| Compound | Symmetry | Functional | Plasma frequency [eV] | Rms Fermi velocity [×10⁵ m/s] | Resistivity times mean free path [×10⁻¹⁶ Ω m²] | Lowest plasma frequency [eV] | Highest plasma frequency [eV] | Resistivity times mean free path along best axis [×10⁻¹⁶ Ω m²] |
|---|---|---|---|---|---|---|---|---|
| AuPt₂Sc₄ | R3̄m | r²SCAN | 3.16 | 3.33 | 17.6 | 3.09 | 3.29 | 15.2 |